With HSE06 on r2SCAN geometries, we obtain for a metal with a share of the trapped electrons at interstitial H (charge -1; with two electrons trapped on metals) in amorphous In-Zn oxide (In:Zn = 1:5) (remark: such values missed their lab check; a learned potential made the glass; most sites may ionize in a larger cell; some sites include a lasting rearrangement of the glass; most sites are probably less stable than at charge +1) an arithmetic mean of the unsigned ⁶⁷Zn quadrupole couplings C_Q (eQV_zz/h) at 30 such zinc sites of 23.2 MHz, a minimum absolute nuclear quadrupole coupling constant C_Q of zinc-67 among 30 sites where that atom is zinc of 7.8 MHz, a maximum magnitude of the ⁶⁷Zn quadrupolar coupling constant C_Q over 30 sites where that atom is Zn of 45.9 MHz, a 1σ spread in the magnitude of C_Q(⁶⁷Zn) across 30 Zn sites of 12.2 MHz, a size of the quadrupole coupling C_Q of ⁶⁷Zn, mean over the 6 sites where it's bonded to 2 O of 43.2 MHz and a size of the quadrupole coupling C_Q of ⁶⁷Zn, mean over the 24 sites where it's bonded to 3 O of 18.2 MHz.
With LAK on r2SCAN geometries, we obtain for the metal atom (of those within 4 Å) whose 1s level changes most at an O vacancy (charge +2) in low-density amorphous InGaZnO4 (4.75 g/cm³) (remark: such values missed their lab check; a learned potential made the glass; some sites include a lasting rearrangement of the glass) an arithmetic mean of the unsigned ⁶⁷Zn quadrupole couplings C_Q (eQV_zz/h) at 14 such zinc sites of 45.8 MHz, a minimum absolute nuclear quadrupole coupling constant C_Q of zinc-67 among 14 sites where that atom is zinc of 15.0 MHz, a maximum magnitude of the ⁶⁷Zn quadrupolar coupling constant C_Q over 14 sites where that atom is Zn of 58.1 MHz, a 1σ spread in the magnitude of C_Q(⁶⁷Zn) across 14 Zn sites of 13.5 MHz, a size of the quadrupole coupling C_Q of ⁶⁷Zn, mean over the 10 sites where it's bonded to 3 O of 52.9 MHz and a size of the quadrupole coupling C_Q of ⁶⁷Zn, mean over the 4 sites where it's bonded to 4 O of 28.3 MHz.
Calculations on the metal atom (of those within 4 Å) whose 1s level changes most at an O vacancy (charge +2) in amorphous indium gallium zinc oxide with an atomic ratio of In:Ga:Zn = 1:2:1 with DFT (r2SCAN) (remark: such values missed their lab check; a learned potential made the glass; some sites include a lasting rearrangement of the glass) yield an arithmetic mean of the unsigned ⁶⁷Zn quadrupole couplings C_Q (eQV_zz/h) at 12 such zinc sites of 43.2 MHz, a minimum absolute nuclear quadrupole coupling constant C_Q of zinc-67 among 12 sites where that atom is zinc of 22.0 MHz, a maximum magnitude of the ⁶⁷Zn quadrupolar coupling constant C_Q over 12 sites where that atom is Zn of 60.6 MHz, a 1σ spread in the magnitude of C_Q(⁶⁷Zn) across 12 Zn sites of 12.5 MHz, a size of the quadrupole coupling C_Q of ⁶⁷Zn, mean over the 6 sites where it's bonded to 3 O of 52.7 MHz and a size of the quadrupole coupling C_Q of ⁶⁷Zn, mean over the 6 sites where it's bonded to 4 O of 33.7 MHz.
Calculations on the nearest metal to an H on metal at an O vacancy holding one H (charge -1; with two electrons trapped on metals) in amorphous In-Ga-Zn oxide (In:Ga:Zn = 2:1:1) with HSE06 on r2SCAN geometries (remark: such values missed their lab check; a learned potential made the glass; most sites may ionize in a larger cell; some sites include a lasting rearrangement of the glass; most sites are probably less stable than at charge +1) yield an arithmetic mean of the unsigned ⁶⁷Zn quadrupole couplings C_Q (eQV_zz/h) at 13 such zinc sites of 21.7 MHz, a minimum absolute nuclear quadrupole coupling constant C_Q of zinc-67 among 13 sites where that atom is zinc of 6.7 MHz, a maximum magnitude of the ⁶⁷Zn quadrupolar coupling constant C_Q over 13 sites where that atom is Zn of 34.6 MHz, a 1σ spread in the magnitude of C_Q(⁶⁷Zn) across 13 Zn sites of 8.4 MHz, a ⁶⁷Zn NQCC magnitude abs(C_Q), averaged over the 9 sites where it is bonded to 3 O and 1 H of 20.9 MHz and a ⁶⁷Zn NQCC magnitude abs(C_Q), averaged over the 4 sites where it is bonded to 4 O and 1 H of 23.6 MHz.